Simulation summary

interstitial O at the Si-terminated CoSi2(111)/Ta-terminated WC-type TaN(0001) coincidence interface, preferred site, area per solute 0.86 nm², surface cell ratio 7:12, relative rotation 10.9°, residual TaN strain -2.2% / -2.2% by r²SCAN (remark: an idealized interface, with no sites tried inside the TaN) → d_min(O-Si) at the O solute 1.80 Å, d_min(O-Ta) at the O solute 2.01 Å, Bader charge of the O solute -1.46 e, oxygen solute atomic volume from Voronoi analysis 10.5 Å^3